{"compound": "amorphous oxide of In and Ga in the atomic ratio 1:5", "system": "Ga atom (bonded to 5 O; 3.65 Å from the defect) at an O vacancy holding one H (charge +1; as H on metal; the missing O was bonded to 3 Ga; nearest metals Ga at 1.5 Å, Ga at 1.9 Å, Ga at 3.4 Å, Ga at 3.6 Å and Ga at 3.6 Å)", "method": "DFT (r2SCAN)", "remark": "not checked against measurements; a learned potential made the glass; includes a lasting rearrangement of the glass; without the cell's charged background, about 0.2 eV higher per unit of positive charge; with the core hole its sign may differ", "initial-state Ga 1s core-level binding energy shift relative to the Ga average in the defect-free film [eV]": 0.22, "initial-state Ga 1s core-level shift (CLS) from the same atom's binding energy in the pristine structure [eV]": -0.02}
{"compound": "amorphous oxide of Ga and Zn in the atomic ratio 1:1", "system": "Ga atom (bonded to 4 O; 2.41 Å from the defect) at interstitial H (charge +1; as a hydroxyl; nearest metals Ga at 2.4 Å, Zn at 2.4 Å, Ga at 3.0 Å, Zn at 3.1 Å and Zn at 3.5 Å)", "method": "DFT (r2SCAN)", "remark": "not checked against measurements; a learned potential made the glass; without the cell's charged background, about 0.2 eV higher per unit of positive charge; with the core hole its sign may differ", "initial-state Ga 1s core-level binding energy shift relative to the Ga average in the defect-free film [eV]": -0.02, "initial-state Ga 1s core-level shift (CLS) from the same atom's binding energy in the pristine structure [eV]": 0.20}
{"compound": "amorphous Ga-Zn oxide (Ga:Zn = 5:1)", "system": "Ga atom (neighbours O at 1.80, 1.82 and 1.83 Å; H at 1.58 Å; nearest metal Ga at 3.06 Å; 1.58 Å from the defect) at an O vacancy with one H 4.0 Å away (charge +1; as H on metal; the missing O was bonded to 3 Ga; the metals nearest to the vacant site are Ga at 1.7 Å, Ga at 2.1 Å, Ga at 2.4 Å, Ga at 3.0 Å and Ga at 3.4 Å)", "method": "DFT (r2SCAN)", "remark": "not checked against measurements; a learned potential made the glass; includes a lasting rearrangement of the glass; without the cell's charged background, about 0.2 eV higher per unit of positive charge; with the core hole its sign may differ", "initial-state Ga 1s core-level binding energy shift relative to the Ga average in the defect-free film [eV]": 0.35, "initial-state Ga 1s core-level shift (CLS) from the same atom's binding energy in the pristine structure [eV]": 0.25}
{"compound": "amorphous In-Ga-Zn oxide (In:Ga:Zn = 1:3:2)", "system": "Ga atom (bonded to 4 O; to 5 O without the defect; 2.38 Å from the defect) at an O vacancy holding one H (charge -1; as H on metal; the missing O was bonded to 2 Ga and 2 Zn; nearest metals Ga at 1.8 Å, Zn at 2.2 Å, Ga at 2.4 Å, Zn at 3.3 Å and Ga at 3.6 Å)", "method": "DFT (r2SCAN)", "remark": "not checked against measurements; a learned potential made the glass; metals trap two of the electrons, and in HSE06 such forms are almost never as stable as charge +1; without the cell's charged background, about 0.2 eV higher per unit of positive charge; with the core hole its sign may differ", "initial-state Ga 1s core-level binding energy shift relative to the Ga average in the defect-free film [eV]": 0.09, "initial-state Ga 1s core-level shift (CLS) from the same atom's binding energy in the pristine structure [eV]": 0.07}
{"compound": "amorphous oxide of In and Ga in the atomic ratio 1:2", "system": "Ga atom (bonded to 5 O; 3.94 Å from the defect) at an O vacancy holding one H (charge +1; as H on metal; the missing O was bonded to 2 In and 1 Ga; nearest metals Ga at 1.9 Å, In at 2.7 Å, Ga at 3.0 Å, Ga at 3.2 Å and In at 3.2 Å)", "method": "DFT (r2SCAN)", "remark": "not checked against measurements; a learned potential made the glass; without the cell's charged background, about 0.2 eV higher per unit of positive charge; with the core hole its sign may differ", "initial-state Ga 1s core-level binding energy shift relative to the Ga average in the defect-free film [eV]": 0.05, "initial-state Ga 1s core-level shift (CLS) from the same atom's binding energy in the pristine structure [eV]": -0.08}
{"compound": "non-crystalline In–Ga–Zn oxide with [In]:[Ga]:[Zn] = 1:4:1", "system": "Ga atom (with a share of the trapped electrons; neighbours O at 1.89, 1.94 and 2.01 Å; nearest metal Ga at 2.56 Å; 1.5 Å from the defect) at an O vacancy holding one H (charge -1; as H on metal; the missing O was bonded to 3 Ga and 1 Zn; nearest metals Ga at 1.5 Å, Ga at 1.8 Å, Zn at 2.2 Å, Ga at 2.4 Å and Zn at 3.4 Å)", "method": "DFT (r2SCAN)", "remark": "not checked against measurements; a learned potential made the glass; it may ionize in a larger cell; metals trap two of the electrons, and in HSE06 such forms are almost never as stable as charge +1; without the cell's charged background, about 0.2 eV higher per unit of positive charge; with the core hole its sign may differ", "initial-state Ga 1s core-level binding energy shift relative to the Ga average in the defect-free film [eV]": -0.19, "initial-state Ga 1s core-level shift (CLS) from the same atom's binding energy in the pristine structure [eV]": -0.10}
{"compound": "non-crystalline In–Ga–Zn oxide with [In]:[Ga]:[Zn] = 3:2:1", "system": "Ga atom (bonded to 4 O; 3.21 Å from the defect) at an O vacancy holding one H (charge +1; as H on metal; the missing O was bonded to 1 In, 1 Ga and 1 Zn; nearest metals Ga at 1.8 Å, Zn at 1.9 Å, In at 2.3 Å, Ga at 3.2 Å and Ga at 3.5 Å)", "method": "DFT (r2SCAN)", "remark": "not checked against measurements; a learned potential made the glass; without the cell's charged background, about 0.2 eV higher per unit of positive charge; with the core hole its sign may differ", "initial-state Ga 1s core-level binding energy shift relative to the Ga average in the defect-free film [eV]": 0.29, "initial-state Ga 1s core-level shift (CLS) from the same atom's binding energy in the pristine structure [eV]": 0.01}
{"compound": "amorphous In-Ga-Zn oxide (In:Ga:Zn = 2:3:1)", "system": "Ga atom (bonded to 4 O; to 5 O without the defect; 3.01 Å from the defect) at an O vacancy (charge +2; the missing O was bonded to 1 In and 2 Ga; nearest metals Ga at 2.0 Å, In at 2.0 Å, Ga at 3.0 Å, Ga at 3.1 Å and Ga at 3.5 Å)", "method": "DFT (r2SCAN)", "remark": "not checked against measurements; a learned potential made the glass; without the cell's charged background, about 0.2 eV higher per unit of positive charge; with the core hole its sign may differ", "initial-state Ga 1s core-level binding energy shift relative to the Ga average in the defect-free film [eV]": 0.37, "initial-state Ga 1s core-level shift (CLS) from the same atom's binding energy in the pristine structure [eV]": 0.10}